First-principles data

| Compound | Method | Remark | ΔEr (each adsorbed species calculated separately) [eV] |
|---|---|---|---|
| reaction AlH(Cp)* → Al(Cp)* + H* on Al-terminated D023-ZrAl3(110) | rev-vdW-DF2 | this method puts whole depositions too far uphill | 0.05 |